Simulation summary

Bi1 In2 La1 O6 (R32) by MACE-MPA-0 (machine-learned potential) (remark: without LO-TO splitting) -> highest optical phonon frequency at Γ 588 cm⁻¹